Simulation summary

At the RPBE//rev-vdW-DF2 level, splitting of surface-bound AlH(acac) into AlH* and acac* at Cu(111) (acac: acetylacetonate) (remark: this method puts whole depositions too far uphill) shows a reaction energy at infinite separation of the adsorbed species of 2.31 eV.

According to ωB97M-V/SMD//B3LYP-D4, the combined attack of HF and H₃O⁺ on a Si(OSiH₃)₂(OH)-OSiH₃ cluster representing SiO₂ with Si–O bond rupture in aqueous medium (3 additional explicit water molecules, 1 M preassociated etchant, associative pathway) (remark: this method missed its lab check; in ωB97M-V/SMD it lies below a neighboring minimum, so is no barrier from that side) has a relative Gibbs energy of TS3 (Si-O scission, 25 °C, separated reactants = 0) of 35.1 kJ/mol.

At the DFT-r2SCAN level, a vacant O site near the interface of SiO₂ on Si₃N₄ (site in the amorphous SiO₂ film, 5.1 Å off interface 1, CN = 2 (Si)) (remark: one site in one model; shallow levels aren't counted; includes a wider rearrangement of the stack) shows a lowest-formation-energy charge state with the Fermi level at the valence band edge of amorphous Si₃N₄ of 2 e and a stable charge state at the CBM of amorphous Si₃N₄ of 0.00 e.

At the r²SCAN+rVV10 level, bis(cyclopentadienyl)dimethylhafnium adsorbed on a full inhibitor layer of ethanol (bound by EtOH → C2H5O* + ½ H2; 6.7 per nm²) on clean W(110) surface (1.48 nm² periodic slab model) shows a nearest molecule-to-inhibitor H-H distance of 2.14 Å, a Hf height of the precursor above the pristine layer's top heavy atom of 3.5 Å and a q_Bader of the adsorbed molecule of 0.00 e.

According to RPBE, NiSi (MnP-type) (111) twin GB with N interstitials (0.88 solutes per nm² of boundary) (remark: not checked against measurements) has a ΔE_seg, most stable site, referenced to the like site in bulk NiSi (negative for binding) of -0.95 eV.

According to rev-vdW-DF2//r²SCAN+rVV10, the reaction MoO2Cl2 → MoO2Cl* + Cl* at a full inhibitor layer of acetylacetone (enol) (bound by Hacac → C5H7O2* + ½ H2; 3.4 per nm²) on clean (100)-oriented TiN surface (1.78 nm² periodic slab model) (remark: not checked against measurements; the adsorbed precursor is ionized, so this holds only at about one per cell) has an energy barrier with respect to the adsorbed state of 1.47 eV.

At the optB86b-vdW on r²SCAN geometries level, vacancy-mediated Hf diffusion in Ru in P6₃/mmc, #194 (substituting for Ru, as a complex with a vacant Ru site) (remark: not checked against measurements) shows a 3D migration barrier of 2.22 eV, an E_saddle,max (solute hops) − E_min (solute–vacancy pair) of 0.63 eV and a vacancy–solute binding energy, positive for attraction of 0.36 eV.

According to ωB97M-V//ωB97X-D3(BJ), the gas-phase ligand exchange MoHCp(CO)3 + AlH3 → MoH2(CO)3 + AlH2Cp has an Eckart tunnelling correction κ for the highest-energy TS at 100 °C of 1, an Eckart tunnelling correction κ for the highest-energy TS at 200 °C of 1, an Eckart tunnelling correction κ for the highest-energy TS at 300 °C of 1 and an Eckart tunnelling correction κ for the highest-energy TS at 400 °C of 1.

At the DFT (LDA) level, Hf₀.₅Zr₀.₅O₂ (polar orthorhombic Pca2₁) doped with Y on 6.25% of the cation sublattice and charge-balanced by vacancies on 1.56% of O sites ((001) epitaxial film, biaxial strain of -2%, alloy modelled by one Hf₁₅Zr₁₅Y₂O₆₃ SQS, spatially uniform switching by oxygen transit through the metal planes, via Pbcm) (remark: not checked against measurements) shows an end-point energy difference of the switching path (final minus initial) at fixed dopant arrangement of 2.4 meV per formula unit and a spontaneous polarization Ps (half the switched charge along c) of 67.0 μC cm⁻².

At the DFT-r2SCAN level, yttrium- and titanium-doped Pca2_1 Hf₀.₅Zr₀.₅O₂ with the two dopants on 12.5% and 6.25% of the cation sites respectively and 3.12% of the O sites vacant for charge compensation (0 GPa, Hf₁₃Zr₁₃Y₄Ti₂O₆₂ quasirandom supercell, single configuration) (remark: not checked against measurements) shows an a-axis lattice constant of 5.228 Å, a lattice parameter b of 5.100 Å and a c-axis lattice parameter of 5.110 Å.

According to ωB97M-V//ωB97X-D3(BJ), dissociative ionization of gas-phase AlClI by electron impact to give AlCl⁺ + I + 2e⁻ (remark: not checked against measurements) has a 0 K thermochemical limit for the reaction of 10.62 eV.

According to DFT-r2SCAN, an Ag dopant on a Si site (Ag(Si)) in β-N₄Si₃ in P6₃/m, #176 (N↑ − N↓ equivalent to 1 μB at q = -2 and 0 μB at q = -3) (remark: such values missed their lab check) has a PL FWHM (0 K, electron capture, initial charge -2) of 0.44 eV and an emission linewidth at 0 K for hole capture by the -3 charge state of 0.46 eV.

At the r²SCAN on r²SCAN+rVV10 geometries level, a C atom (bonded to H and 2 O, and to Mo of the surface) of intact adsorbed HCOOH on clean Mo(110) surface (adsorbed at an areal density of 0.89/nm²) shows a Q_Bader of C (ground state) of 0.66 e, a Bader charge of C with the core hole (hole charge included) of -0.13 e and an increase in the adsorbate's Bader electron population with the core hole (an overestimate of the charge transfer) of 0.68.

According to r²SCAN-D4//ωB97X-D3(BJ), gaseous GaH3 (name: gallium trihydride) (remark: this method's mean absolute error is over its lab check's limit) has a VIE of 11.03 eV.

At the r²SCAN+rVV10 level, the reaction MoF6 → MoF5* + F* (dissociative adsorption) on monoclinic-phase HfO₂(1̄11) with no adsorbates (1.31 nm² simulation cell) (remark: this method missed its lab check on barriers; a further reaction gives a lower product; a higher saddle may lie on the way; a lower path may exist; the saddle covers only a later part of the step) shows a reverse barrier height Eb,rev of 0.04 eV.

At the ωB97M-V/C-PCM//B3LYP-D4 level, the aqueous cleavage of the Si-N bond of Si(NH2)3-NHSiH3 (a cluster model of silicon nitride) by water (helped by NH4⁺) (plus 3 explicit H2O, etchant conc. 1 M, proceeding associatively) (remark: this method missed its lab check; probably overstates the barrier, as another protonated group would leave first; ωB97M-V's Si-N barriers are far below those from measured etch rates) shows a largest free energy barrier at 25 °C measured from the reactants or any preceding minimum of 56.2 kJ/mol and a log10(k_Eyring/s⁻¹) per bond at 25 °C with 1 mol/L etchant of 3.0.